DFT results

According to r²SCAN+U, Na2CdNiF6 [No. 14] has a V/N of 12.5 Å^3/atom. At the r2SCAN level, Hf6PdCu [I4/mmm] shows a R(450 nm) of 52 %, a R(550 nm) of 63 %, a R(633 nm) of 63 % and a R(650 nm) of 63 %. According to HSE06, Ba2CuTeO6 [I4/mmm] has a calculated E_g^dir of 3.09 eV and a calculated band gap in the presence of spin-orbit coupling of 2.95 eV. At the r²SCAN+rVV10 level, CuC8H16S4Br [No. 79] shows a density ρ of 2.10 g/cc. At the r2SCAN level, Ge3SiO8 [No. 154] shows a mean Bader basin volume V_Bader of Ge of 7.6 Å3, a mean Bader basin volume V_Bader of Si of 2.8 Å3 and a mean Bader basin volume V_Bader of O of 16.8 Å3. At the r2SCAN level, Mg5Cu3 [No. 123] shows an avg. Bader charge (Mg) of 1.34 e and an avg. Bader charge (Cu) of -2.24 e. At the r2SCAN level, Zr4CBi2N [No. 164] shows a real part of the relative permittivity at 633 nm of -2.4 and an Im(ε) at 633 nm of 16. At the r2SCAN level, Al3BN4 [Cm] shows a m_e* (DOS) of 0.52 m_0, an effective density of states in the conduction band at 300 K of 9.3e+18 cm⁻³, an energy separation between the two lowest conduction bands of 1.03 eV, an effective mass (holes) of 1.7 m_0, a valence band DOS mass of 2.5 m_0 and an effective density of states in the valence band at 300 K of 9.7e+19 cm⁻³. At the r²SCAN+U+rVV10 level, CsPbCrCl6 [P312] shows a maximum spin moment within an atomic sphere of 2.74 μB. According to r2SCAN, TiRhCuZn [No. 119] has a DOS at E_F of 0.28 per eV per atom. At the r²SCAN+rVV10 level, LaGdO2I2 [P4mm] shows a 5d orbital population per La atom (occupied states) of 1.4, a lanthanum 5d band centre (filled states only, valence band top at zero) of -2.74 eV, a 4f orbital population per La atom (occupied states) of 0.2, a lanthanum 4f band centre (filled states only, valence band top at zero) of -1.81 eV, a 5d orbital population per Gd atom (occupied states) of 1.3 and a gadolinium 5d band centre (filled states only, valence band top at zero) of -2.69 eV. At the r2SCAN level, Mg6PdAu5 [No. 71] shows a nearest-neighbour Mg–Au distance of 2.78 Å and a nearest-neighbour Mg–Pd distance of 2.79 Å. At the r²SCAN+rVV10 level, Y9C4OI8 [No. 59] shows a 4d orbital population per Y atom (occupied states) of 1.7, a mean energy of the filled yttrium 4d states measured from the Fermi level of -3.16 eV, a 2p orbital population per C atom (occupied states) of 3.4, a mean energy of the filled carbon 2p states measured from the Fermi level of -2.01 eV, a 2p orbital population per O atom (occupied states) of 4.8 and a mean energy of the filled oxygen 2p states measured from the Fermi level of -5.90 eV. At the r2SCAN level, Ta3NbGa2B2 [P3m1] shows an absorption cross section per particle volume (C_abs/V) for a small sphere immersed in water, 400 to 700 nm of 11 μm²/μm³ and an absorption cross section per particle volume (C_abs/V) for a small sphere immersed in water, 700 to 1350 nm of 5.3 μm²/μm³. According to r²SCAN+rVV10, Cs2SnO12H6 [No. 147] has an energy above the convex hull of 221 meV atom⁻¹, a cohesive energy E_c of 3.39 eV/atom, a density ρ of 3.93 g/cc and a ΔH_f (incl. SOC) of -0.851 eV/atom. According to r²SCAN shifted to the HSE06 gap, CsCm2Ti2NbO10 [No. 8] has a refractive index extrapolated to infinite wavelength of 2.11, an ε_∞ of 4.44, a refractive index n (λ = 589 nm) of 2.16, a static electronic birefringence of 0.062, a Δn(589 nm) of 0.061 and a V_d of 28.